Simulation summary

| crystal | symmetry | functional | remark | enthalpy of formation [eV per atom] |
|---|---|---|---|---|
| yttrium nickel germanide YNiGe2 | R-3m | OFR2 | - | -0.69 |
| zirconium nickel arsenide ZrNi2As2 | P-3m1 | PBEsol | - | -0.67 |
| Sc3CuNi2 intermetallic | P4/mmm | PBEsol | - | -0.43 |
| Nb2IrCo3 | R-3m | LDA | doubtful: it includes the strain energy of another functional's geometry | -0.29 |
| Ba2AgCu2 | R-3m | r2SCAN | - | -0.03 |
| titanium zirconium platinum selenide TiZrPtSe6 | P312 | rVV10 | - | -0.85 |
| Li3NbO4 | C2/m | SCAN | doubtful: it includes the strain energy of another functional's geometry | -2.55 |
| Ag2RaSiS4 | I-42m | PBEsol | - | -0.91 |
| Rb2TlAsO4 | Imm2 | LDA | - | -1.60 |
| hafnium tantalum niobium carbide Hf2TaNbC4 | P2/m | optB86b-vdW | - | -0.89 |
| HgIn4P4S | R3m | optB88-vdW | doubtful: it includes the strain energy of another functional's geometry | -0.24 |
| scandium silver carbide Sc2Ag2C | R-3m | vdW-DF-cx | doubtful: it includes the strain energy of another functional's geometry | -0.36 |
| ZrTiSe3S3 | Pm | LDA | - | -1.13 |
| barium strontium calcium oxide BaSrCa2O4 | P4/mmm | r2SCAN+D3(BJ)-ATM | - | -2.95 |
| hafnium chromium nitride Hf2CrN | P63/mmc | LDA | not the ground state | -0.81 |
| calcium magnesium selenide CaMgSe2 | P4/mmm | optB88-vdW | - | -1.80 |
| ZnHg3S4 | R3m | PBEsol | - | -0.33 |
| tungsten ruthenium vanadium carbide WRu2VC4 | Pmm2 | LAK | doubtful: it includes the strain energy of another functional's geometry | 0.10 |
| calcium nickel phosphide Ca2NiP | Amm2 | LDA | - | -0.78 |
| tantalum niobium titanium nitride TaNbTiN3 | Amm2 | PET-OMAD-S (machine-learned potential) | - | -1.47 |
| W6RhNi intermetallic | Pm-3 | PBEsol | - | 0.09 |
| ZrWSSe3 | P3m1 | HSE06 | doubtful: it includes the strain energy of another functional's geometry | -0.97 |
| Ge3SSeTe4 | P3m1 | LDA | doubtful: it includes the strain energy of another functional's geometry | 0.06 |
| VMo2AlC2 | P63/mmc | SevenNet-0 (machine-learned potential) | - | -0.35 |